DFT results

Calculations on C2H4NaO6P in P2/c with r²SCAN+rVV10 yield a modulus of elasticity in shear of 16.6 GPa, an E-modulus of 40.9 GPa, a transverse contraction ratio of 0.23, a ρ of 2.10 g/cm^3, a bulk modulus of 23.8 GPa and a universal elastic anisotropy (AU) of 1.4.
Calculations on C40H24N2Ni2O10 in P-1 with r²SCAN+rVV10 yield a modulus of elasticity in shear of 5.5 GPa, an E-modulus of 14.8 GPa, a transverse contraction ratio of 0.33, a ρ of 1.53 g/cm^3, a bulk modulus of 9.9 GPa and a universal elastic anisotropy (AU) of 13.